Computed values

Q: What does r2SCAN+rVV10 give for the (10-2) surface of Bi3SbS6 (P21/m) (ending in S over SbS, from the bulk band edges)?
A: The VBM depth below vacuum is 5.82 eV.

Q: What does hybrid DFT (HSE06) give for the (01-18) surface of delafossite CuTaN2 (R-3m) (ending in N over CuTa, from the bulk band edges)?
A: The VBM depth below vacuum is 5.62 eV.

Q: What does r2SCAN+rVV10 give for the (110) surface of Cd3ZnSe4 (P-43m) (ending in Se over 2 Cd, from the bulk band edges)?
A: The VBM depth below vacuum is 5.97 eV.

Q: What does r2SCAN+rVV10 give for the (001) SmCs3P2S8 surface (P2_1/c, no. 14) (Cs termination above S, from the bulk band edges) (remark: 4f levels left out)?
A: The VBM depth below vacuum is 4.22 eV.